[r2SCAN+rVV10] TiAl3(112)/Ta2O5(100) stack: shortest distance across = 1.88 Å, interface dipole = -0.26 eV
[r2SCAN+rVV10] P4/mbm Ta3B2(110) on Pnma SrCaGe(100): shortest distance across = 2.74 Å, interface dipole = 2.48 eV
[r2SCAN+rVV10] Hf2Ge(211)/BaNiO3(11-20) stack (remark: this method failed a lab check: work of separation): work of separation = 4.30 J/m²
[r2SCAN+rVV10] CuZn(110)/Al-terminated Ta2AlC(0001) interface: work of separation = 3.02 J/m², work of adhesion (at most twice the metal's surface energy) = 3.02 J/m², contact angle = 29 degrees, spacing = 2.11 Å